First-principles data

Compound	System	Method	Remark	Result
vitreous Al2SiO5	reaction Si-O + HCl → Si-Cl + H-O of one molecule with one Si-O bond, lowest value found among bonds of this type	PBE0-D3(BJ) on r²SCAN+rVV10 geometries	the same calculation in r2SCAN+rVV10 missed its lab check on reaction energies; a learned potential made the glass; the search is unsure in glasses with a metal	energy of reaction from the separated gas molecule and glass, negative when energetically favored -0.04 eV
the reaction cyclo[CH(SiH3)CHCHCHCH]* → cyclo[CH(SiH2)CHCHCHCH]* + H* on Ni/Si-terminated NiSi(010) (axes b < a < c)	-	r²SCAN+rVV10//rev-vdW-DF2	not checked against measurements	reaction energy for separately adsorbed reactants and products -0.50 eV
vitreous Si2N2O	reaction Si-N + H2S → Si-SH + H-N of one molecule with one Si-N bond, one representative 1.75 Å bond, attacked Si coordinated by 1 O and 3 N, leaving N by 3 Si at 87° and 134° to that bond	r²SCAN+rVV10	this method missed its lab check on reaction energies; a learned potential made the glass; the attacked bond doesn't fully break	energy of reaction from the separated gas molecule and glass, negative when energetically favored 2.68 eV
otherwise clean Ge(001)-2×1 with in-plane strain ε∥ = +1.5%	reaction SiH2Cl* → SiH2* + Cl* (decomposition of an adsorbed fragment; the group's Cl moves to a surface Ge atom that is three or more bonds from its site, and its Si atom bonds to a surface Ge atom that is two bonds from its site) at the two atoms of one dimer (Ge-SiH2Cl and Ge-Cl), cell cross-section 2.64 nm² parallel to the surface	rev-vdW-DF2//r²SCAN+rVV10	not checked against measurements; a state with two lone dangling bonds may have a lower, spin-polarized form	reaction energy 0.62 eV